Computed values

Compound & Space group & System & Functional & Remark & Result \\
\hline
VRuPtAu & Pmmm & -1.5% biaxial strain in the (100) plane & r2SCAN+D3(BJ)-ATM & doubtful & volume 14.6 Å³ per atom \\
NbTa2C2 & R-3m & - & HSE06 hybrid DFT & - & computed Eg 0.00 eV \\
Hf₂WSe₂Te₄ & P3m1, no. 156 & - & r2SCAN+rVV10 & - & volume 26.9 Å³ per atom \\
PdInSn & P42/mmc & - & HSE06 hybrid DFT & without LO-TO splitting & highest optical phonon frequency at Γ 166 cm-1 \\
LuSH & P-6m2 & on the lattice of YSH & HSE06 hybrid DFT & - & computed Eg 2.32 eV \\
Si₃Ge₅ & P4̄3m, no. 215 & - & r2SCAN meta-GGA & - & volume 21.7 Å³ per atom \\
LiPbF₃ & R3m, no. 160 & - & MS1 & - & electron effective mass m* 0.46 mₑ \\
Pb2Zn3CdO6 & C2 & - & r2SCAN meta-GGA & - & volume 13.3 Å³ per atom \\